- hydroxylated α-Al2O3(0001) slab carrying 15.3 bridging OH groups per square nanometer of surface, C atom (in a molecule with no bond to the surface; bonded to 3 H and N; one of 2 alike) of intact adsorbed SiMe3(NMe2), surface concentration Γ = 0.73 nm⁻²: r2SCAN on r2SCAN+rVV10 geometries ground-state q_Bader(C) 0.35 e, Bader atomic charge q(C) in the core-hole final state, hole charge counted -0.78 e, gain in QTAIM electron population of the adsorbate due to the core hole (exaggerates the charge transfer) 0.07